First-principles data

orthorhombic CsRbTe$_{3}$ in Cmc2$_{1}$, (110) face, film thickness 20.5 Å by AM05 -> theoretical bandgap 0.7 eV
hexagonal Ag$_{2}$V$_{3}$S$_{6}$Se in P$\bar{6}$2m by hybrid DFT (HSE06) -> theoretical bandgap 0.0 eV